DFT results

When MgCuP (space group Pnma) (at 300 K) is calculated with r²SCAN, the frequency below which heat is carried (50%) is 57 cm-1 and the frequency below which heat is carried (90%) is 223 cm-1.